r2SCAN+U run on ordered NpBr0.5Cl2.5 in Pm finished: μ0M = 0.44 T
r²SCAN run on TaMnFeAl in F-43m finished: μ0M = 1.00 T, spin polarisation P(EF) = 17 %
r²SCAN run on NaGd(SO4)2·H2O in P3221 finished: μ0M = 0.47 T
r²SCAN run on Co2Ni5Rh4 in C2/m finished: μ0M = 1.03 T, spin polarisation P(EF) = -55 %
r2SCAN+U run on CaMnAmTiO6 in Pc finished: μ0M = 0.20 T
r2SCAN+U run on Mn3Fe(PO4)6 in R3 finished: μ0M = 0.32 T, spin polarisation P(EF) = 97 %
r²SCAN run on MoNi4Pd2 in P1 finished: μ0M = 0.14 T, spin polarisation P(EF) = -25 %
r2SCAN+U run on Fr2UBr6 in Fm-3m finished: μ0M = 0.064 T